Calculated properties

formula, case, theory, remark, change in initial-state W 4f binding energy caused by the defect at one atom 1.9 Å from its centre [eV], change in initial-state Al 2p binding energy caused by the defect at one atom 2.0 Å from its centre [eV], change in initial-state W 4f binding energy caused by the defect at one atom 2.1 Å from its centre [eV], change in initial-state W 4f binding energy caused by the defect at one atom 2.4 Å from its centre [eV], change in initial-state O 1s binding energy caused by the defect at one atom 2.5 Å from its centre [eV], change in initial-state O 1s binding energy caused by the defect at one atom 2.6 Å from its centre [eV]
amorphous Al₂O₃ film with W(110) top and bottom electrodes and 6.2 × 10¹⁴ cm⁻² of extra oxygen, "O vacancy (1.4 Å outside the electrode's outer plane; nearest its centre are W at 1.9 Å, Al at 2.0 Å and W at 2.1 Å) in a stack", PBEsol on r2SCAN geometries, "atoms' shifts narrowly missed their lab check; one small model of the interface; the stack has a lower, rebuilt form", -0.25, -0.07, -0.37, -0.25, -0.03, 0.04